First-principles data

compound & symmetry & system & method & Cauchy shear stress τ under 1.4% shear deformation [GPa] & Cauchy shear stress τ under 3.5% shear deformation [GPa] & Cauchy shear stress τ under 7% shear deformation [GPa] & Cauchy shear stress τ under 10.5% shear deformation [GPa] & Cauchy shear stress τ under 12.2% shear deformation [GPa] & Cauchy shear stress τ under 14% shear deformation [GPa] \\
\hline
lithium niobate (LiNbO3) & R3c & LiNbO3-type structure, in shear on (01-12) along [01-1-1], other stresses relaxed & r²SCAN & 1.10 & 2.72 & 5.27 & 7.61 & 8.73 & 9.62 \\